gas-phase dissociative electron attachment e⁻ + Si(NH2)(NMe2) → Si(NMe2)⁻ + NH2 by PBE0-D3(BJ)//ωB97X-D3(BJ) (remark: not checked against measurements; a ground state's spin is unsure) => thermodynamic threshold energy at 0 K 3.83 eV
formation of a rearranged CoHCl⁺ ion via e⁻ + CoH₂Cl → CoHCl⁺ + H + 2e⁻ in the gas phase by PBE0-D3(BJ)//ωB97X-D3(BJ) (remark: not checked against measurements; a ground state's spin is unsure; a species has a lower, rearranged form) => thermodynamic threshold energy at 0 K 9.05 eV